Computed values

We ran DFT (PBEsol) on a Mn_Ti center in TiSn2O4 in P42/mbc, No. 135 (on 1 of 4 sublattice sites) and found that its total spin moment ms of the cell is 3 μ_B and its maximum atom-resolved spin moment is 2.431 μ_B.
When the (11-20) surface of ZnRbP in P63/mmc, No. 194 (4.1 Å slab) is calculated with HISS, the calculated VBM–CBM gap is 2.01 eV.
We ran r2SCAN meta-GGA on AlIn3N2AsP in P1, No. 1 and found that its volume per atom is 21.4 Å³/atom.
We ran HSE06 hybrid DFT on the (001) surface of PtCo5Mn6 in Immm, No. 71 (12.1 Å slab) and found that its maximum atom-resolved spin moment is 4.018 μ_B.
When a neutral V_N center (site 4 of 4) in Zr5Hf2C3N4 in Cm, No. 8 (relative to the pure elements, supercell of 42 atoms) is calculated with r2SCAN meta-GGA, the E_f is 3.32 eV.
We ran r²SCAN+D3(BJ)-ATM on the (100) surface of CdCaBaSb2 in Cmc21, No. 36 (4.7 Å slab) and found that its calculated VBM–CBM gap is 1.16 eV.
We ran DFT (PBEsol) on the (11-20) surface of Li2BaCaP2 in P-3m1 (11.0 Å film) and found that its VBM depth below vacuum is 3.38 eV.
We ran HSE06 hybrid DFT on a Hg_In center in InKCs2Cl6 in Fm-3m, No. 225 (on 1 of 4 sublattice sites) and found that its ΔE_sub is 4.44 eV.